Computed values

BPSG oxide with atomic ratios B/Si = 3/14 and P/Si = 2/14 (simulation cell Si28B6P4O75), reaction P-O + HCl → P-Cl + H-O of one molecule with one P-O bond, one 1.56 Å bond selected for a low-lying TS, attacked P [4 O], leaving O [1 P, 1 Si], angle 134° to the bond, product by r2SCAN+rVV10 (remark: the glass is a bond-switching model) → Bader charge of the attacked P 3.57 e, Bader charge of the leaving O -1.48 e, Bader charge of the molecule's Cl -0.61 e, Bader charge of the transferred H 0.66 e